the transition state for the gas-phase ligand-exchange reaction SiHCl3 + BCl3 → SiCl4 + BHCl2 (reaction path with 2S+1 = 1) was studied in ωB97X-D3(BJ), where its magnitude of the imaginary frequency equals 128 cm-1, its Si-B distance (additional bond between the two reactants) equals 2.50 Å, its Si-B Mayer bond order (additional bond between the two reactants) equals 0.15 and its total Hirshfeld charge on the first reactant's atoms equals 0.10 e. Within ωB97X-D3(BJ), the transition state of the gas-phase ligand exchange TaF5 + BCl3 → TaClF4 + BCl2F (singlet path, step 2 of 2) is found to have a magnitude of the imaginary frequency of 105 cm-1 and a total Hirshfeld charge on the first reactant's atoms of 0.05 e. the transition state of the gas-phase reaction HfCp2Cl2 + Si(OH)3(Si(OH)3) → Hf(Si(OH)3)Cp2Cl + SiCl(OH)3 (singlet path; second reactant: a molecular model of an oxygen vacancy, which is an Si-Si bond; surface modeled: silica) was studied in ωB97X-D3(BJ) (remark: another of the model's groups binds in the highest saddle, which may lie too low), where its magnitude of the imaginary frequency equals 154 cm-1, its Hf-O distance (additional bond between the two reactants) equals 2.14 Å, its Hf-O Mayer bond order (additional bond between the two reactants) equals 0.57 and its total Hirshfeld charge on the first reactant's atoms equals 0.22 e. the transition state of the gas-phase ligand exchange GeH4 + AlCl3 → GeH3Cl + AlHCl2 (singlet path) was studied in ωB97X-D3(BJ), where its magnitude of the imaginary frequency equals 253 cm-1, its Ge-Al distance (additional bond between the two reactants) equals 3.00 Å, its Ge-Al Mayer bond order (additional bond between the two reactants) equals 0.18 and its total Hirshfeld charge on the first reactant's atoms equals 0.15 e. the gas-phase addition TS for MoO2Cl2 + NH3 → Mo(NH2O)(OH)Cl2 (reaction step 1 of 2 on the singlet potential energy surface) was studied in ωB97X-D3(BJ) (remark: spin-contaminated), where its magnitude of the imaginary frequency equals 707 cm-1, its Mo-N distance (additional bond between the two reactants) equals 3.04 Å, its Mo-N Mayer bond order (additional bond between the two reactants) equals 0.15, its Cl-H distance (additional bond between the two reactants) equals 2.13 Å, its Cl-H Mayer bond order (additional bond between the two reactants) equals 0.14 and its O-N distance (additional bond between the two reactants) equals 1.60 Å. the transition state of the gas-phase ligand exchange SiH3N(CH3)2 + SiH3N(CH3)2 → SiH2(N(CH3)2)2 + SiH4 (singlet path) was studied in ωB97X-D3(BJ), where its magnitude of the imaginary frequency equals 330 cm-1, its Si-Si distance (additional bond between the two reactants) equals 2.83 Å, its Si-Si Mayer bond order (additional bond between the two reactants) equals 0.14 and its total Hirshfeld charge on the first reactant's atoms equals -0.04 e. Within ωB97X-D3(BJ), the transition state of the gas-phase silylation Rh(C2H4)2Cp + SiH4 → Rh(C2H4)2(SiH3) + CpH (singlet path, step 2 of 2) is found to have a magnitude of the imaginary frequency of 1285 cm-1, a Rh-H distance (additional bond between the two reactants) of 1.79 Å, a Rh-H Mayer bond order (additional bond between the two reactants) of 0.30, a C-H distance (additional bond between the two reactants) of 1.61 Å, a C-H Mayer bond order (additional bond between the two reactants) of 0.28 and a total Hirshfeld charge on the first reactant's atoms of 0.01 e. Within ωB97X-D3(BJ), the transition state of the gas-phase ligand exchange IrF6 + SiCl4 → IrClF5 + SiCl3F (quartet path, step 1 of 2) is found to have a magnitude of the imaginary frequency of 259 cm-1, a F-Cl distance (additional bond between the two reactants) of 2.33 Å, a F-Cl Mayer bond order (additional bond between the two reactants) of 0.26, a total Hirshfeld charge on the first reactant's atoms of -0.30 e and a net spin population on the first reactant's atoms of 2.40.